Calculated properties

compound & symmetry & system & functional & remark & result \\
\hline
β-Si3N4(0001) with 6.0 NH2 and 6.0 NH per nm² & - & Si atom (in ClH3NSi; bonded to H, N and Cl, and to N of the surface) of the adsorbed product of the step N-SiHCl2* + NH3 → N-SiHCl(NH2)* + HCl (earlier: SiHCl3 binds at N-H and loses Cl as HCl), coverage 0.67 per nm² & r²SCAN on r²SCAN+rVV10 geometries & the product may have lower forms & Bader atomic charge q(Si) in the electronic ground state 2.94 e; Bader charge of Si with the core hole (hole charge included) 2.60 e; adsorbate Bader electron gain in the core-hole state (overstates charge transfer) 0.35 \\
alpha-quartz SiO2 & P3_221 & (N_{O} + Na_{i}) complex, in the q = 0 charge state & r2SCAN meta-GGA & - & Q_Si (Bader, single atom at r = 2.0 Å from the defect centre) 3.21 e; Q_O (Bader, single atom at r = 2.2 Å from the defect centre) -1.65 e; Q_Si (Bader, single atom at r = 2.3 Å from the defect centre) 3.21 e; Q_O (Bader, single atom at r = 2.8 Å from the defect centre) -1.64 e; q_Bader(O) averaged over 3 atoms 2.9 Å from the defect center -1.64 e; Q_O (Bader, single atom at r = 3.1 Å from the defect centre) -1.63 e \\
4H-SiC & - & (B_{Si} + F_{C}) complex, 4H polytype, charge 0, on the C site with 4 Si at 1.89 Å and the Si site with 4 C at 1.89 to 1.90 Å, atom: Si with 1 F at 1.64 Å and 3 C at 1.83 to 1.85 Å, 1.6 Å from the defect & r2SCAN meta-GGA & - & ground-state q_Bader(Si) 2.86 e; change in Si Bader charge relative to the perfect crystal 0.12 e \\
(111)-oriented CoSi2 with a bare surface ending in the atomic planes Si, Co, Si & - & surface Si atom (bonded to 3 Co, and to N and Si of the adsorbate; 0.2 Å above the adsorbate-free surface's top heavy atom) beside reacted SiH3(NiPr2) (split into C6H16NSi (on Co and Si) and H (on Co and Si)), adsorbed at a surface density of 0.91 × 10¹⁴ per cm² & r²SCAN on r²SCAN+rVV10 geometries & other products may be lower & Bader atomic charge q(Si) in the electronic ground state 0.76 e; Bader charge of Si with the core hole (hole charge included) -0.07 e \\